## GaMn2AgSe4 in No. 121
PET-OMat-S (machine-learned potential) results
remark: not the ground state
minimum optical phonon frequency ω_min at the Γ point (imaginary modes negative): 43.20 cm^-1